compound & space group & case & method & remark & result \\
\hline
CsAuCl3 & Pm-3m & r2SCAN structure & HSE06 hybrid DFT & without dispersion, so weakly bound layers or chains may lie too far apart & ballistic-limit conductance per cross-sectional area, current crossing the (001) plane 0.210 ×10¹⁵ S/m²; ballistic-limit conductance per cross-sectional area, current crossing the (110) plane 0.248 ×10¹⁵ S/m²; ballistic-limit conductance per cross-sectional area, current crossing the (111) plane 0.257 ×10¹⁵ S/m² \\
diamond-cubic germanium & Fd$\bar{3}$m, No. 227 & vacancy (v$_{\mathrm{Ge}}$), at the measured lattice, charge -1, spin 1/2, about Cs symmetry, nucleus: Ge with 4 Ge at 2.45 to 2.47 Å, 4.21 Å from the atom with the most spin & r2SCAN on HSE06 geometries & probably depends on the cell's size; sensitive to the k-mesh; rough, as it's sensitive to the k-mesh; the isotropic part lacks core polarization & a$_{iso}$(⁷³Ge) -9.21 MHz; ⁷³Ge anisotropic hf coupling A$_{aniso}$ (A∥ = A$_{iso}$ + 2A_aniso) -2.06 MHz \\
cyclo[CH(O)CH$_{2}$CH$_{2}$CHCHCH$_{2}$CH$_{2}$CH]* → cod* + O* on Ir(111) & - & cod: 1,5-cyclooctadiene & harmonic transition-state theory on RPBE//rev-vdW-DF2 & - & log10 k$_{fwd}$ (s⁻¹) at 200 °C 3.0; log10 k$_{fwd}$ (s⁻¹) at 300 °C 4.8; log10 k$_{fwd}$ (s⁻¹) at 400 °C 6.1; log10 of the reverse rate constant in s⁻¹ at 300 °C, per site at unit coverages 1.7 \\
Sn(NMe2)4 adsorbed on Si(111), with one CH3 on each top Si atom & - & molecularly adsorbed at 0.87 per nm² & ωB97M-V//r2SCAN+rVV10 & not checked against measurements & adsorption energy E$_{ads}$ (negative = exothermic) -0.61 eV \\
Langmuir–Hinshelwood step cyclo[C(C(CH$_{2}$)(CH$_{3}$))CH(O)CHC(CH$_{2}$)CHCH](a) + O(a) → cyclo[C(C(CH$_{2}$)$_{2}$)CH(O)CHC(CH$_{2}$)CHCH](a) + OH(a) over Ru(0001) & - & - & harmonic transition-state theory on r2SCAN+rVV10//rev-vdW-DF2 & the same calculation in rev-vdW-DF2 missed its lab check on barriers & log10 k$_{fwd}$ (s⁻¹ per site, unit coverages) at 200 °C 0.8; log10 k$_{fwd}$ (s⁻¹ per site, unit coverages) at 300 °C 2.9; log10 k$_{fwd}$ (s⁻¹ per site, unit coverages) at 400 °C 4.5; log10 of the reverse rate constant in s⁻¹ at 300 °C, per site at unit coverages 3.6 \\
tetragonal ZrO$_{2}$ in P42/nmc with Ca at 3.12% of the cation sites, compensating O vacancies at 1.56% and non-compensating O vacancies at 3.12% of the O sites & - & relaxed lattice parameters and positions (zero stress), one Zr$_{31}$CaO$_{61}$ SQS, no configurational averaging & r2SCAN+rVV10 & not checked against measurements & calculated bandgap energy (counting any defect levels) 1.13 eV \\
OH-terminated amorphous HfO$_{2}$ (6.7 OH nm⁻²) & - & tetrakis(ethylmethylamido)hafnium adsorbed on a full inhibitor layer of acetylacetone (enol) (bound by Hacac + OH* → C5H7O2* + H2O; 3.3 per nm²), simulation cell cross-section 1.19 nm² & optB88-vdW//r2SCAN+rVV10 & not checked against measurements; crowded by its periodic images; one patch of a glass that a learned potential made & molecular adsorption energy, E(surface + molecule) − E(surface) − E(molecule) -1.08 eV \\
Hf adsorbed on free-standing single-layer 2H-MoTe$_{2}$ & - & - & r2SCAN+rVV10 & the same atoms are lower as another defect; not checked against measurements & binding energy of the free neutral atom to the sheet (positive if bound) 2.16 eV \\
amorphous In-Ga-Zn-O (In:Ga:Zn = 1:4:1) & - & In atom (bonded to 6 O at 2.10 to 2.34 Å), quenched structure 1, no defects & LAK on r2SCAN geometries & such values missed their lab check, which had only other elements; a learned potential made the glass & ¹¹⁵In nuclear quadrupole coupling constant (C_Q) -196 MHz \\
amorphous-phase HfAl$_{2}$O$_{5}$ & - & reaction Al-O + NH3 → Al-NH2 + H-O of one molecule with one Al-O bond, molecule adsorbed but not yet reacted at one 1.82 Å bond chosen as representative, with 5 O around the target Al and 3 Al around the leaving O, at 98° and 132° to the bond & r2SCAN+rVV10 & a learned potential made the glass; other bonds change too & distance between the attacked Al and the leaving O 1.83 Å; r(Al_attacked–N_molecule) 2.61 Å; N(molecule)–H(transferred) distance 1.02 Å; interatomic distance between the departing O and the migrating H 3.03 Å \\
MeSH adsorbed on bare RuO2(110) & - & molecularly adsorbed at 0.85 per nm² & rev-vdW-DF2 & at best metastable, as a reacted form is lower in r2SCAN+rVV10 & closest bonding distance of adsorbate S to surface Ru 2.42 Å \\
cyclo[CH(SiCl$_{3}$)CHCHCHCH]* on Si-terminated hexagonal MoSi$_{2}$(10$\bar{1}$1) & - & - & rev-vdW-DF2 & - & ΔE$_{ZPE}$ upon adsorption 0.02 eV; net charge of the adsorbed species by Bader analysis -1.19 e; work function change upon adsorption at one adsorbate per 1.07 nm² -0.12 eV; upper end of the adsorbate's harmonic vibrational spectrum 3107 cm-1 \\
GaP & F-43m & - & r2SCAN meta-GGA & - & Bader charge of Ga (on the site beside 4 P) 0.90 e; Bader charge of P (on the site beside 4 Ga) -0.90 e \\
V_Si near the fully strained Si$_{0.75}$Ge$_{0.25}$/Si(001) heterointerface & - & 3.4 Å on the Si side of interface 1, site bonded to 4 Si atoms & r2SCAN meta-GGA & one site in one model; the same calculation in HSE06 missed its lab check & defect transition level (-1/-2) above E$_{V}$ of Si$_{0.75}$Ge$_{0.25}$ 0.40 eV \\
bare Cu(111) & - & C atom (bonded to 2 H, N and C; one of 2 alike) of intact adsorbed ethylenediamine, coverage 1.14 per nm² & r2SCAN ΔSCF on r2SCAN+rVV10 geometries & not checked against measurements & initial-state part of the C 1s shift (relative to C bonded to 2 H, N and C in gaseous ethylenediamine, after adding the adsorbate-free surface's work function) 2.37 eV \\
an extra Zn atom in amorphous W2N & - & relaxed from the largest voids, mean over sites & r2SCAN meta-GGA & this method missed its lab check; a learned potential made the glass; single hops understate the barrier to diffusion & lowest barrier for a single hop 1.41 eV; solution energy at the transition state of the lowest-barrier hop (bulk Zn reference) 1.88 eV \\